Computed values

Crystal  System  Functional  Remark  Segregation energy at the most favorable segregation site, referenced to the lowest-energy bulk Mo site (negative means segregation is favorable) [eV]
Al at the Σ9 (221)[1$\bar{1}$0] symmetric tilt boundary in body-centred cubic Mo  1.12 solute atoms/nm²  RPBE  the same calculation in r2SCAN missed its lab check  -0.48